mBJ predicts that Ta2LuLaO8 (P2) (cell parameters taken from YLuTa2O8) has a theoretical E_gap of 5.13 eV.

r²SCAN predicts that ordered Ga0.5Al0.5P (P3m1) (-3% axial strain in the [11-20] direction) has a static εr of 10.4.

GGA-PBEsol predicts that ordered AlAs0.75Sb0.25 (Pmm2) (remark: doubtful) has an average distance from each atom to its closest neighbor of 2.487 Å.

PBE+U gives TiMn3Cs2F12 (R-3m) a unit-cell parameter a of 7.675 Å and a c-axis lattice parameter of 19.34 Å.

r2SCAN+rVV10 gives ilmenite-type NiMnO3 (R-3) a volume per atom of 9.2 A^3/atom.

PET-OMat-S (machine-learned potential) predicts that Al7Ni (P-6m2) ((0001) in-plane biaxial strain of +1.5%) has a volume per atom of 15.7 A^3/atom.

GGA-PBE predicts that HfAl2BaO6 (P4/mmm) has a ΔHf of -2.83 eV atom⁻¹.

r²SCAN predicts that a freestanding sheet of Ge2PtS3Se3 has a theoretical min. direct gap of 0.970 eV.